Task: estimate the r²SCAN result for an O atom (bonded to 3 In and 1 Zn; 2.79 Å from the defect) at an O vacancy holding one H (charge +1; as H on metal; the missing O was bonded to 2 In and 2 Zn; nearest metals Zn at 2.0 Å, In at 2.3 Å, In at 2.3 Å, Zn at 3.0 Å and Zn at 3.1 Å) in amorphous In-Ga-Zn oxide (In:Ga:Zn = 2:1:3) (remark: such values missed their lab check; a learned potential made the glass).
Answer: electric quadrupole coupling constant C_Q of the O-17 nucleus 2.05 MHz and ηQ 0.37

Task: estimate the r2SCAN with semicore states result for an O atom (bonded to 3 In at 2.03 to 2.14 Å) in amorphous In-Ga-Zn-O (In:Ga:Zn = 1:4:1) (non-defective cell, melt-quench realization 6) (remark: such values missed their lab check; a learned potential made the glass).
Answer: electric quadrupole coupling constant C_Q of the O-17 nucleus 5.37 MHz

Q: What does LAK on r2SCAN geometries give for an O atom (bonded to 4 In at 2.14 to 2.41 Å) in amorphous In-Ga-Zn-O (In:Ga:Zn = 3:1:1) (non-defective cell, melt-quench realization 6) (remark: such values missed their lab check; a learned potential made the glass)?
A: The electric quadrupole coupling constant C_Q of the O-17 nucleus is 3.25 MHz.

Task: estimate the LAK on r2SCAN geometries result for an O atom (bonded to 2 Ga and 1 Zn; 2.62 Å from the defect) at an O vacancy holding one H (charge +1; as H on metal; the missing O was bonded to 2 Ga and 1 Zn; nearest metals Ga at 2.1 Å, Zn at 2.4 Å, Ga at 2.5 Å, Ga at 2.6 Å and Zn at 3.2 Å) in amorphous Ga-Zn mixed oxide with a molar Ga-to-Zn ratio of 2:1 (remark: such values missed their lab check; a learned potential made the glass).
Answer: electric quadrupole coupling constant C_Q of the O-17 nucleus 4.87 MHz

Task: estimate the HSE06 on r2SCAN geometries result for an O atom (bonded to 1 Ga and 2 Zn; to 1 In, 1 Ga and 2 Zn without the defect; 3.80 Å from the defect) at an O vacancy holding one H (charge -1; as H on metal; the missing O was bonded to 2 In, 1 Ga and 1 Zn; nearest metals Ga at 2.1 Å, In at 2.2 Å, Zn at 2.2 Å, In at 2.4 Å and Zn at 3.2 Å) in amorphous In-Ga-Zn-O (In:Ga:Zn = 1:3:2) (remark: such values missed their lab check; a learned potential made the glass; it may ionize in a larger cell; metals trap two of the electrons, and in HSE06 such forms are almost never as stable as charge +1).
Answer: electric quadrupole coupling constant C_Q of the O-17 nucleus 2.23 MHz

Q: What does HSE06 on r2SCAN geometries give for an O atom (bonded to 2 In and 1 Ga; 2.77 Å from the defect) at an O vacancy holding one H (charge +1; as H on metal; the missing O was bonded to 3 Ga; nearest metals Ga at 2.0 Å, Ga at 2.1 Å, Ga at 2.2 Å, In at 3.5 Å and In at 3.7 Å) in amorphous In-Ga mixed oxide with a molar In-to-Ga ratio of 1:5 (remark: such values missed their lab check; a learned potential made the glass)?
A: The electric quadrupole coupling constant C_Q of the O-17 nucleus is 5.55 MHz.

Task: estimate the r²SCAN result for an O atom (neighbours Zn at 1.93 Å (which has 4 O), In at 2.05 Å (5 O), In at 2.13 Å (6 O); 3.23 Å from the defect) at an O vacancy (charge +2; the missing O was bonded to 3 Zn; nearest metals Zn at 2.1 Å, Zn at 2.2 Å, Zn at 2.8 Å, Zn at 2.8 Å and Zn at 3.2 Å) in amorphous In-Zn mixed oxide with a molar In-to-Zn ratio of 1:2 (remark: such values missed their lab check; a learned potential made the glass).
Answer: electric quadrupole coupling constant C_Q of the O-17 nucleus 3.20 MHz and ηQ 0.54

Q: What does r²SCAN give for an O atom (bonded to 3 In and 1 Zn; 2.76 Å from the defect) at an O vacancy (charge +2; the missing O was bonded to 2 In and 2 Zn; nearest metals In at 2.4 Å, In at 2.7 Å, Zn at 2.7 Å, Zn at 2.7 Å and Zn at 2.7 Å) in amorphous In-Zn mixed oxide with a molar In-to-Zn ratio of 1:1 (remark: such values missed their lab check; a learned potential made the glass)?
A: The electric quadrupole coupling constant C_Q of the O-17 nucleus is -3.73 MHz and the ηQ is 0.53.

Q: What does r²SCAN give for an O atom (bonded to 2 In and 2 Ga; 2.70 Å from the defect) at an O vacancy (charge 0; the missing O was bonded to 2 In and 1 Ga; nearest metals Ga at 1.6 Å, In at 1.8 Å, In at 2.5 Å, In at 3.3 Å and In at 3.5 Å) in amorphous In-Ga-Zn-O (In:Ga:Zn = 4:1:1) (remark: such values missed their lab check; a learned potential made the glass)?
A: The electric quadrupole coupling constant C_Q of the O-17 nucleus is -1.68 MHz and the ηQ is 0.44.

Task: estimate the LAK on r2SCAN geometries result for an O atom (bonded to 2 In and 1 Zn; 4.00 Å from the defect) at interstitial H (charge +1; as a hydroxyl; nearest metals Ga at 2.4 Å, Ga at 2.6 Å, In at 2.8 Å, In at 3.1 Å and Zn at 3.3 Å) in low-density non-crystalline InGaZnO4 (mass density 5.24 g/cm³) (remark: such values missed their lab check; a learned potential made the glass; includes a lasting rearrangement of the glass).
Answer: electric quadrupole coupling constant C_Q of the O-17 nucleus 4.97 MHz

Task: estimate the LAK on r2SCAN geometries result for an O atom (bonded to 2 In and 1 Zn; 2.64 Å from the defect) at an O vacancy (charge +2; the missing O was bonded to 3 In; nearest metals In at 1.8 Å, In at 2.4 Å, In at 2.5 Å, In at 3.2 Å and In at 3.3 Å) in amorphous In-Ga-Zn-O (In:Ga:Zn = 10:1:1) (remark: such values missed their lab check; a learned potential made the glass; the sign means little, as η is near 1).
Answer: electric quadrupole coupling constant C_Q of the O-17 nucleus -4.03 MHz

Task: estimate the HSE06 on r2SCAN geometries result for an O atom (bonded to 1 In, 1 Ga and 1 Zn; to 1 In, 1 Ga and 2 Zn without the defect; 2.45 Å from the defect) at an O vacancy (charge +2; the missing O was bonded to 2 In, 1 Ga and 1 Zn; nearest metals In at 2.3 Å, Zn at 2.5 Å, Ga at 2.8 Å, In at 2.8 Å and Ga at 3.0 Å) in amorphous In-Ga-Zn-O (In:Ga:Zn = 1:1:2) (remark: such values missed their lab check; a learned potential made the glass).
Answer: electric quadrupole coupling constant C_Q of the O-17 nucleus 5.18 MHz

Task: estimate the HSE06 on r2SCAN geometries result for an O atom (bonded to 3 Ga; 3.89 Å from the defect) at an O vacancy (charge +2; the missing O was bonded to 3 Ga; nearest metals Ga at 1.5 Å, Ga at 2.0 Å, Ga at 2.8 Å, Ga at 3.0 Å and Ga at 3.4 Å) in amorphous Ga-Zn mixed oxide with a molar Ga-to-Zn ratio of 5:1 (remark: such values missed their lab check; a learned potential made the glass).
Answer: electric quadrupole coupling constant C_Q of the O-17 nucleus 5.27 MHz

Task: estimate the LAK on r2SCAN geometries result for an O atom (bonded to 4 In at 2.15 to 2.28 Å) in amorphous In-Ga mixed oxide with a molar In-to-Ga ratio of 3:1 (non-defective cell, melt-quench realization 6) (remark: such values missed their lab check; a learned potential made the glass).
Answer: electric quadrupole coupling constant C_Q of the O-17 nucleus 2.76 MHz

Q: What does HSE06 on r2SCAN geometries give for an O atom (bonded to 4 In; 3.40 Å from the defect) at an O vacancy holding one H (charge +1; as H on metal; the missing O was bonded to 4 In; nearest metals In at 2.0 Å, In at 2.3 Å, In at 2.4 Å, In at 2.5 Å and In at 3.3 Å) in amorphous In-Ga mixed oxide with a molar In-to-Ga ratio of 2:1 (remark: such values missed their lab check; a learned potential made the glass; includes a lasting rearrangement of the glass)?
A: The electric quadrupole coupling constant C_Q of the O-17 nucleus is 2.02 MHz.

Q: What does HSE06 on r2SCAN geometries give for an O atom (bonded to 2 In and 1 Ga; 3.27 Å from the defect) at interstitial H (charge +1; as a hydroxyl; nearest metals Zn at 2.4 Å, In at 2.7 Å, In at 2.7 Å, In at 2.8 Å and Zn at 2.9 Å) in amorphous In-Ga-Zn oxide (In:Ga:Zn = 2:1:2) (remark: such values missed their lab check; a learned potential made the glass)?
A: The electric quadrupole coupling constant C_Q of the O-17 nucleus is 5.16 MHz.